Simulation summary

With r2SCAN+rVV10, we obtain for Si on S's site in free-standing monolayer 2H-MoS2 (remark: not checked against measurements) a formation energy when neutral (from diamond-structure Si and α-S) of 3.76 eV.
Calculations on Co_ad on free-standing ML 2H-MoSe2 with r2SCAN+rVV10 (remark: not checked against measurements) yield an E_form of the neutral defect relative to bulk hcp Co of 2.89 eV.
With rev-vdW-DF2, we obtain for substitutional NH at the Se site in a freestanding InSe monolayer (remark: not checked against measurements) a formation energy when neutral (from N2 gas, H2 gas and solid Se) of 0.69 eV.
With r2SCAN+rVV10, we obtain for CH3_Se defect in free-standing single-layer 2H-WSe2 (remark: the same atoms are lower as another defect; a lower bound, as the guest's own compounds aren't counted; not checked against measurements) a neutral-defect formation energy (tungsten-rich, C from graphite, H from gaseous H2) of 2.23 eV and a neutral-defect formation energy (selenium-rich, C from graphite, H from gaseous H2) of 3.04 eV.
Calculations on Ge_S substitutional impurity in free-standing monolayer GeS with a puckered honeycomb lattice with hybrid DFT (HSE06) (remark: the same atoms are lower as another defect; not checked against measurements) yield a formation energy when neutral (from diamond-structure Ge and α-S) of 2.47 eV, a ΔE_f, neutral charge state, Ge-rich conditions of 2.02 eV and a ΔE_f, neutral charge state, S-rich conditions of 2.91 eV.
With hybrid DFT (HSE06), we obtain for C-for-S substitution in suspended single-layer penta-PdS2 (remark: a hybrid suits the metal reservoir poorly; a lower bound, as the guest's own compounds aren't counted; not checked against measurements) a formation energy of the neutral defect under S-rich conditions, with C from graphite of 2.77 eV and a formation energy of the neutral defect under Pd-rich conditions, with C from graphite of 2.12 eV.
Calculations on a vacancy of P beside a vacancy of P in the same plane in free-standing monolayer phosphorene with hybrid DFT (HSE06) (remark: depends on the cell's size; not checked against measurements) yield a formation energy when neutral (from black P) of 1.51 eV and a formation energy when neutral (with P from the monolayer itself) of 1.53 eV.
With hybrid DFT (HSE06), we obtain for two adjacent S vacancies on the same face of suspended single-layer 1T-PtS2 (remark: a hybrid suits the metal reservoir poorly; not checked against measurements) a formation enthalpy of the neutral defect relative to α-S of 4.05 eV, a ΔE_f, neutral charge state, Pt-rich conditions of 2.62 eV and a ΔE_f, neutral charge state, S-rich conditions of 4.05 eV.
Calculations on an adatom of Ag on free-standing monolayer 1T-SnS2 with hybrid DFT (HSE06) (remark: depends on the cell's size; not checked against measurements) yield an E_f(q = 0), μ_Ag = μ(fcc Ag) of 1.18 eV.
With hybrid DFT (HSE06), we obtain for S_Se substitutional impurity in free-standing monolayer SnSe with a puckered honeycomb lattice (remark: not checked against measurements) a formation energy when neutral (from α-S and solid Se) of -0.01 eV.
Calculations on W-substitutional Cr in freestanding ML 2H-WS2 with hybrid DFT (HSE06) (remark: a hybrid suits the metal reservoir poorly; not checked against measurements) yield a neutral formation energy from bcc Cr and bcc W of 1.64 eV.
With r2SCAN+rVV10, we obtain for K adatom on a freestanding 1T-phase PtSe2 monolayer (remark: depends on the cell's size; not checked against measurements) a neutral defect formation energy referenced to bcc K of -1.22 eV.
Calculations on Cl on an outer site of N in free-standing monolayer MoSi2N4 with rev-vdW-DF2 (remark: not checked against measurements) yield a formation energy when neutral (from Cl2 gas and N2 gas) of 3.31 eV.
With r2SCAN+rVV10, we obtain for H-for-Se substitution in a freestanding monolayer of GaSe (remark: a lower bound, as the guest's own compounds aren't counted; not checked against measurements) a formation energy of the neutral defect under Ga-rich conditions, with μ_H referenced to H2 gas of 1.93 eV and a formation energy of the neutral defect under Se-rich conditions, with μ_H referenced to H2 gas of 3.19 eV.
With hybrid DFT (HSE06), we obtain for free-standing Janus WSSe ML (2H) containing O at one Se site (remark: not checked against measurements) a formation energy of the neutral defect relative to gas-phase O2 and solid Se of -1.65 eV.
Calculations on Y on N's site in free-standing monolayer h-BN with r2SCAN+rVV10 (remark: the same atoms are lower as another defect; a lower bound, as the guest's own compounds aren't counted; not checked against measurements) yield a neutral-state formation energy at B-rich chemical potentials, with hexagonal close-packed yttrium as the Y source of 7.12 eV and a neutral-state formation energy at N-rich chemical potentials, with hexagonal close-packed yttrium as the Y source of 9.81 eV.
With r2SCAN+rVV10, we obtain for Pd_ad on free-standing ML 2H-MoTe2 (remark: not checked against measurements) an E_f(q = 0), μ_Pd = μ(fcc Pd) of 1.54 eV.
Calculations on In-for-Ga substitution in a freestanding monolayer of GaS with hybrid DFT (HSE06) (remark: not checked against measurements) yield a neutral formation energy referenced to solid In and solid Ga of 0.38 eV.
Calculations on chlorine atom replacing selenium in a free-standing 1T-ZrSe2 monolayer with r2SCAN+rVV10 (remark: depends on the cell's size; a lower bound, as the guest's own compounds aren't counted; not checked against measurements) yield a formation energy of the neutral defect under Zr-rich conditions, with μ_Cl referenced to Cl2 gas of -3.09 eV and a formation energy of the neutral defect under Se-rich conditions, with μ_Cl referenced to Cl2 gas of -0.85 eV.
With hybrid DFT (HSE06), we obtain for bromine atom replacing selenium in a free-standing 1T-HfSe2 monolayer (remark: depends on the cell's size; a lower bound, as the guest's own compounds aren't counted; not checked against measurements) an E_form (neutral, Hf-rich, solid Br reservoir) of -2.05 eV and an E_form (neutral, Se-rich, solid Br reservoir) of 0.28 eV.